* MnAuHg (#129), (111)-oriented surface: r²SCAN surface energy γ 0.82 J m⁻²
* Bi4Ti3O12 (I-43d), (211) surface: r²SCAN (remark: may be polar) surface energy γ 0.90 J m⁻²
* Cu2Nb8O21 (C2/m), (310) surface: r²SCAN surface energy γ 0.96 J m⁻²
* Rb3LiHf11Te24 (#2), (001)-oriented surface: r2SCAN+rVV10 surface energy γ 0.12 J m⁻²
* CeIn(BO3)2 (R-3), (0001) surface: r²SCAN (remark: may be polar) surface energy γ 1.41 J m⁻²
* La4Mg7Ge6 (#12), (100)-oriented surface, a different cut: r²SCAN surface energy γ 0.90 J m⁻²
* HfZr2S (#86), (120)-oriented surface: r²SCAN surface energy γ 1.71 J m⁻²
* Ba4Tb8Rh14Ir9 (#10), (001)-oriented surface: r²SCAN surface energy γ 0.45 J m⁻²
* Ge11MoTe8Se4 (P3m1), (01-12) surface: r2SCAN+rVV10 surface energy γ 0.37 J m⁻²
* TaS5 (#11), (011)-oriented surface: r2SCAN+D4 (remark: perhaps lowered by a distortion) surface energy γ 0.17 J m⁻²
* MgPt2Al (#225), (110)-oriented surface: r²SCAN surface energy γ 1.17 J m⁻²
* pyrochlore Y2Hf2O7 (Fd-3m), (111) surface: r2SCAN+rVV10 surface energy γ 1.25 J m⁻²
* ZrTaVIr3Sn2Bi (#8), (010)-oriented surface: r²SCAN surface energy γ 1.89 J m⁻²
* BaAl2Te4 (Fddd), (100) surface: r2SCAN+rVV10 surface energy γ 0.45 J m⁻²
* YPtAs (#187), (0001)-oriented surface: r²SCAN surface energy γ 1.39 J m⁻²
* ordered Sn0.5Ge0.5Se (#160), (11-20)-oriented surface: r2SCAN+rVV10 (remark: perhaps lowered by a distortion) surface energy γ 0.39 J m⁻²
* Hf2ReZn (Fm-3m), (111) surface: PBEsol surface energy γ 2.13 J m⁻²
* Na7Mg8CdOF23 (#6), (10-1)-oriented surface: r2SCAN+rVV10 surface energy γ 0.78 J m⁻²
* Cu16Mg7PtSi8Se24S8 (Cm), (010) surface: r²SCAN surface energy γ 0.57 J m⁻²
* KBa4Sr3Bi3Te3 (#146), (02-21)-oriented surface: r2SCAN+rVV10 surface energy γ 0.58 J m⁻²
* Sr3Al3Ge2SbO14 (#150), (11-21)-oriented surface: r²SCAN (remark: may be polar) surface energy γ 1.28 J m⁻²
* Zn2As2O7 (C2/c), (11-1) surface: r²SCAN surface energy γ 0.61 J m⁻²
* Tl2MgO4 (Fd-3m), (210) surface: r²SCAN surface energy γ 0.92 J m⁻²
* ZrTi2C3 (P-3m1), (10-12) surface: r2SCAN+rVV10 surface energy γ 1.95 J m⁻²